a bilayer of GaSe-type GaInS2 (S-In-Ga-S from the bottom) on GaSe in AbbA AccA stacking, sites lettered from the bottom, anions in capitals, strained to a common lattice by rev-vdW-DF2 (remark: not checked against measurements) => dipole potential step (upper vacuum relative to lower vacuum) 236.1 mV
clean In2O3(111) (bixbyite, space group Ia-3), surface In atom (bonded to 5 O, and to I of the adsorbate; 1.0 Å below the adsorbate-free surface's top heavy atom) beside reacted SiH2I2 (split into H2ISi (on O) and I (on In)), adsorbed at a surface density of 0.56 × 10¹⁴ per cm² by r2SCAN ΔSCF on r2SCAN+rVV10 geometries (remark: its lab check passed, but had no case like this; its calibration, in a metal, may not carry over; other products may be lower) => EB(In 3d5/2) (adsorbate-free surface E_vac = 0, calibrated to one experimental line) 449.54 eV
rock-salt magnesium oxide, boron at the magnesium position complexed with titanium at the magnesium position, charge -1, spin 1, about Cs symmetry, nucleus: B with 1 O at 1.35 Å, 1 Ti at 2.17 Å and 2 Mg at 2.51 Å, part of the defect, 2.17 Å from the atom with the most spin by r2SCAN on HSE06 geometries (remark: the sign means little, as η is near 1) => e²qQ/h for ¹¹B -2.69 MHz
short-circuited stack of SrO-terminated SrRuO3(001) bottom electrode, tetragonal P4mm BaTiO3 (001) film and Ir(001) top electrode, 17 cation planes thick, ending in TiO2, cubic perovskite SrRuO3 and fcc Ir strained to fit the film, abrupt single-domain model, polarized away from the top interface, at the interface that the polarization points toward by r2SCAN+rVV10 (remark: not checked against measurements) => areal number density of film Ti to electrode Sr contacts 25.4 per nm², shortest distance from a film titanium atom to an electrode strontium atom 3.41 Å, average Ti(film)–Sr(electrode) contact distance 3.41 Å, areal number density of film Ba to electrode Sr contacts 6.4 per nm², shortest distance from a film barium atom to an electrode strontium atom 3.99 Å, average Ba(film)–Sr(electrode) contact distance 3.99 Å
gas-phase dissociation SnCl3(SMe) → SnCl3 + SMe by CCSD(T)//ωB97X-D3(BJ) (remark: not checked against measurements) => D_0 2.81 eV
MoO2Br2 adsorbed on Mo(321) precovered with 7.2 CH3 per nm², 1.11 nm² cell by rev-vdW-DF2 (remark: the layer rearranges into a higher form than its reference, and a lower one may exist; the search may have missed a lower arrangement of the layer) => net atoms-in-molecules (AIM) charge of the adsorbate -2.17 e, work function change upon adsorption, ΔΦ 0.73 eV, upper end of the adsorbate's harmonic vibrational spectrum 569 cm^-1
monoclinic zirconia (space group P21/c), aluminum at the zirconium position complexed with yttrium at the zirconium position, in the q = -2 charge state by r2SCAN => QTAIM charge of a single O atom 4.2 Å away from the defect centre -1.37 e
melt-quenched amorphous InGaZnO4 (quench rate 3 K/ps), O atom (of a hydroxyl; neighbours Ga at 1.90 Å (which has 4 O), Zn at 2.03 Å (4 O), Zn at 2.15 Å (5 O); H at 1.022 Å; 1.02 Å from the defect) at interstitial H (charge -1; as a hydroxyl; nearest metals Ga at 2.3 Å, Zn at 2.4 Å, Zn at 2.5 Å, Zn at 2.6 Å and In at 2.6 Å) by LAK ΔSCF on r2SCAN geometries (remark: a learned potential made the glass; it may ionize in a larger cell; metals trap two of the electrons, and in HSE06 such forms are almost never as stable as charge +1; without the cell's charged background, about 0.2 eV higher per unit of positive charge) => ΔBE(O 1s) relative to the O mean in the defect-free film 0.93 eV
dissociation step *(CH3)2NNH2 → *N(CH3)2 + *NH2 on O/Ru(0001) with 9.8 O atoms per nm² already on the surface, 1.02 nm² of surface per periodic cell by harmonic transition-state theory on r2SCAN+rVV10//rev-vdW-DF2 (remark: the same calculation in rev-vdW-DF2 missed its lab check on clean surfaces' barriers; may be too fast, as any rise to the separated fragments isn't counted) => log10(kf/s⁻¹) at 200 °C 5.8, log10(kf/s⁻¹) at 300 °C 7.2, log10(kf/s⁻¹) at 400 °C 8.2
gaseous In(acac), name: (acetylacetonato)indium by G0W0@ωB97X-D3(BJ)//ωB97X-D3(BJ) => negative of the energy of occupied level 1 relative to vacuum, counted from the highest, degenerate levels grouped 8.6 eV
gas-phase proton-transfer reaction TaH3Cl2 + H2 → TaH4Cl + HCl by r2SCAN-D4//ωB97X-D3(BJ) (remark: the same calculation in ωB97M-V missed its lab check on transition metals' reaction enthalpies) => ΔH_rxn at 298 K 207.4 kJ mol⁻¹
cubic GaSb (gallium antimonide) (space group F-43m), compressed along the [100] axis, cell otherwise free to relax by r2SCAN => shortest Ga–Sb bond length at peak stress among bonds present in the unstrained crystal 2.65 Å, maximum Ga–Sb bond length at peak stress (bonds as defined in the unstrained crystal) 2.65 Å
lone nickel adatom on otherwise adsorbate-free β-Si3N4(0001) by HSE06+D3(BJ)//r2SCAN+rVV10 (remark: the same calculation in r2SCAN+rVV10 missed its lab check on metal adatoms; functionals disagree on its spin; the surface is metastable, as it has a lower form) => adsorption energy relative to the free atom (negative = bound) -3.960 eV
Co atom inserted into amorphous Zn2SiO4, charge q = +3, EF − E_VBM = Eg/2, mean of the per-cell minimum-energy sites by HSE06 on r2SCAN geometries (remark: not checked against measurements; a learned potential made the glass) => dissolution energy with respect to a free Co atom -3.72 eV
amorphous phase of In-Ga-Zn-O with 1:4:1 cation stoichiometry, In atom (with a share of the trapped electrons; neighbours O at 2.16, 2.20 and 2.28 Å; nearest metal Ga at 2.83 Å; 2.54 Å from the defect) at interstitial H (charge -1; as a hydroxyl; nearest metals Ga at 2.4 Å, Ga at 2.5 Å, In at 2.5 Å, Ga at 3.3 Å and Ga at 3.5 Å) by LAK on r2SCAN geometries (remark: such values missed their lab check, which had only other elements; a learned potential made the glass; the structure isn't a minimum in HSE06; metals trap two of the electrons, and in HSE06 such forms are almost never as stable as charge +1; includes a lasting rearrangement of the glass) => indium-115 quadrupolar coupling C_Q -270 MHz, asymmetry parameter η of the electric field gradient tensor 0.43
amorphous In-Ga-Zn oxide (In:Ga:Zn = 3:1:1), O atom (neighbours In at 2.04 Å (which has 4 O), In at 2.05 Å (6 O), In at 2.10 Å (5 O)), defect-free, quenched sample 6 by r2SCAN ΔSCF (remark: not checked against measurements; a learned potential made the glass) => ΔBE(O 1s) relative to the O mean in the defect-free film 0.25 eV